HfO2 in the polar orthorhombic Pca2_1 structure with Zr replacing 25% of the cations, the dopants filling adjacent (001) cation planes of the polar phase in turn, stress-free, Hf24Zr8O64 cell, single domain, axis 1 the long one and 3 along the polarization as counted from fluorite / hybrid DFT (HSE06) (remark: not checked against measurements) / piezoelectric constant d33: -1.7 pm/V / piezoelectric constant d31: -3.8 pm/V / piezoelectric constant d32: -1.7 pm/V / piezoelectric constant d15: -3.4 pm/V / piezoelectric constant d24: 5.8 pm/V / piezoelectric constant d33,f of a clamped film (along c): -3.21 pm/V
wurtzite GaN with 4.17% Be and 4.17% Ti on the cation sublattice, stress-free, one quasi-random Ga44Be2Ti2N48 cell, single domain / DFT-PBEsol (remark: the same calculation in r2SCAN+rVV10 missed its lab check) / piezoelectric constant d33: 2.7 pm/V / piezoelectric constant d31: -1.4 pm/V / piezoelectric constant d15: -2.8 pm/V / piezoelectric constant d33,f of a clamped film (along c): 2.01 pm/V
wurtzite Al0.75Sc0.25N with 4.17% Ca and 4.17% Si on the cation sublattice, stress-free, one quasi-random Al32Sc12Si2Ca2N48 cell, single domain / DFT-PBEsol (remark: the same calculation in r2SCAN+rVV10 missed its lab check) / piezoelectric constant d33: 18.0 pm/V / piezoelectric constant d31: -6.7 pm/V / piezoelectric constant d15: -3.4 pm/V / piezoelectric constant d33,f of a clamped film (along c): 10.37 pm/V
Al- and F-doped o-HfO2 (Pca2₁), Al on 12.5% of cation sites and F on 6.25% of anion sites, stress-free, one quasi-random Hf28Al4O60F4 cell, single domain, axis 1 the long one and 3 along the polarization as counted from fluorite / r²SCAN+rVV10 (remark: not checked against measurements; a more distorted form of the stress-free polar phase is lower; uncertain, as one strain is very soft) / piezoelectric constant d33: -1.7 pm/V / piezoelectric constant d31: -10.5 pm/V / piezoelectric constant d32: -2.1 pm/V / piezoelectric constant d15: -9.4 pm/V / piezoelectric constant d24: 4.9 pm/V
polar Pca2₁ ZrO2 containing Ga on 6.25% of cation sites together with compensating O-site vacancies on 1.56% of O sites, stress-free, one quasi-random Zr30Ga2O63 cell, single domain, axis 1 the long one and 3 along the polarization as counted from fluorite / DFT (r2SCAN) (remark: not checked against measurements) / piezoelectric constant d33: -0.8 pm/V / piezoelectric constant d31: -3.6 pm/V / piezoelectric constant d32: -4.2 pm/V / piezoelectric constant d15: -4.7 pm/V / piezoelectric constant d24: 14.7 pm/V / piezoelectric constant d33,f of a clamped film (along c): -3.13 pm/V
In-doped wurtzite AlN with In on 8.33% of cation sites, filling adjacent (0001) planes one after another, stress-free, Al44In4N48 cell, single domain / DFT-PBEsol (remark: the same calculation in r2SCAN+rVV10 missed its lab check) / piezoelectric constant d33: 5.8 pm/V / piezoelectric constant d31: -2.5 pm/V / piezoelectric constant d15: -3.6 pm/V / piezoelectric constant d33,f of a clamped film (along c): 4.25 pm/V
polar Pca2₁ HfO2 containing Be on 9.38% of cation sites together with compensating O-site vacancies on 4.69% of O sites, stress-free, one quasi-random Hf29Be3O61 cell, single domain, axis 1 the long one and 3 along the polarization as counted from fluorite / DFT (r2SCAN) (remark: not checked against measurements; the polar phase is strongly distorted; a more distorted form of the stress-free polar phase is lower) / piezoelectric constant d33: -1.0 pm/V / piezoelectric constant d31: -2.4 pm/V / piezoelectric constant d32: -1.7 pm/V / piezoelectric constant d15: -0.7 pm/V / piezoelectric constant d24: 8.5 pm/V / piezoelectric constant d33,f of a clamped film (along c): -2.13 pm/V
polar orthorhombic (Pca21) ZrO2 with Ti on 9.38% of the cation sites, stress-free, one quasi-random Zr29Ti3O64 cell, single domain, axis 1 the long one and 3 along the polarization as counted from fluorite / DFT-PBEsol (remark: not checked against measurements) / piezoelectric constant d33: -4.8 pm/V / piezoelectric constant d31: -12.8 pm/V / piezoelectric constant d32: -4.4 pm/V / piezoelectric constant d15: -8.4 pm/V / piezoelectric constant d24: 7.1 pm/V / piezoelectric constant d33,f of a clamped film (along c): -8.13 pm/V
scandium-doped wurtzite AlN (8.33% of cation sites), stress-free, one quasi-random Al44Sc4N48 cell, single domain / DFT (LDA) / piezoelectric constant d33: 8.8 pm/V / piezoelectric constant d31: -3.5 pm/V / piezoelectric constant d15: -3.1 pm/V / piezoelectric constant d33,f of a clamped film (along c): 6.04 pm/V
cadmium-doped wurtzite ZnO (25% of cation sites), stress-free, one quasi-random Zn36Cd12O48 cell, single domain / hybrid DFT (HSE06) (remark: the same calculation in r2SCAN+rVV10 missed its lab check) / piezoelectric constant d33: 13.7 pm/V / piezoelectric constant d31: -6.4 pm/V / piezoelectric constant d15: -12.2 pm/V / piezoelectric constant d33,f of a clamped film (along c): 6.73 pm/V
orthorhombic Pca2_1 ZrO2:Ca (3.12% of cation sites) with compensating vacancies on 1.56% and additional uncompensated vacancies on 3.12% of the O sites, stress-free, one quasi-random Zr31CaO61 cell, single domain, axis 1 the long one and 3 along the polarization as counted from fluorite / r²SCAN+rVV10 (remark: not checked against measurements) / piezoelectric constant d33: -4.0 pm/V / piezoelectric constant d31: -0.4 pm/V / piezoelectric constant d32: -3.3 pm/V / piezoelectric constant d15: -1.6 pm/V / piezoelectric constant d24: 8.7 pm/V / piezoelectric constant d33,f of a clamped film (along c): -5.29 pm/V
wurtzite AlN with Zn on 8.33% of the cation sites and Ta on 4.17% of the cation sites, stress-free, one quasi-random Al42Zn4Ta2N48 cell, single domain / DFT (r2SCAN) (remark: the same calculation in r2SCAN+rVV10 missed its lab check) / piezoelectric constant d33: 5.9 pm/V / piezoelectric constant d31: -2.4 pm/V / piezoelectric constant d15: -2.6 pm/V / piezoelectric constant d33,f of a clamped film (along c): 4.39 pm/V
yttrium-doped wurtzite Al0.83Sc0.17N (16.7% of cation sites), stress-free, one quasi-random Al32Sc8Y8N48 cell, single domain / r²SCAN+rVV10 (remark: this method missed its lab check) / piezoelectric constant d33: 18.0 pm/V / piezoelectric constant d31: -7.1 pm/V / piezoelectric constant d15: -3.9 pm/V / piezoelectric constant d33,f of a clamped film (along c): 10.03 pm/V
wurtzite-structure AlN alloyed with La at 25% cation-site occupancy, La atoms filling entire columns along c, stress-free, Al36La12N48 cell, single domain / r²SCAN+rVV10 (remark: this method missed its lab check) / piezoelectric constant d33: 3.3 pm/V / piezoelectric constant d31: -1.8 pm/V / piezoelectric constant d15: -7.1 pm/V / piezoelectric constant d33,f of a clamped film (along c): 2.48 pm/V
polar orthorhombic Hf0.5Zr0.5O2 (space group 29) with a cation-site C fraction of 12.5%, stress-free, one quasi-random Hf14Zr14C4O64 cell, single domain, axis 1 the long one and 3 along the polarization as counted from fluorite / hybrid DFT (HSE06) (remark: not checked against measurements; uncertain, as one strain is very soft; functionals disagree widely) / piezoelectric constant d33: 0.3 pm/V
polar orthorhombic (Pca21) HfO2 with In on 12.5% of the cation sites and compensating vacancies on 3.12% of the O sites, stress-free, one quasi-random Hf28In4O62 cell, single domain, axis 1 the long one and 3 along the polarization as counted from fluorite / DFT-PBEsol (remark: not checked against measurements) / piezoelectric constant d33: -1.9 pm/V / piezoelectric constant d31: -2.9 pm/V / piezoelectric constant d32: -1.2 pm/V / piezoelectric constant d15: -1.8 pm/V / piezoelectric constant d24: 7.8 pm/V / piezoelectric constant d33,f of a clamped film (along c): -3.18 pm/V